With HSE06, we obtain for the Al_{Zr}–Ta_{Zr} center in monoclinic zirconia (charge -1, spin 1/2, about C1 symmetry, nucleus: Zr with 7 O at 2.06 to 2.34 Å, 3.24 Å from the atom with the most spin) (remark: hardly checked against measurements for such a metal; the isotropic part is numerically unsure by about 3 MHz; the isotropic part lacks core polarization) a principal ⁹¹Zr hyperfine value (smallest in size) of 11.2 MHz, a principal ⁹¹Zr hyperfine value (middle in size) of 15.3 MHz and a principal ⁹¹Zr hyperfine value (largest in size) of 19.5 MHz.